Computed values

carbon on the oxygen site with added fluorine near the interface of a-SiO2 on a-InGaZnO4, 1.7 Å into the a-InGaZnO4 from interface 1 by HISS (remark: one site in one model; includes a wider rearrangement of the stack; an unsure charge correction; not checked against measurements) -> dissociation energy for release of a free F atom, defect charge q = +5 in both initial and final states 5.48 eV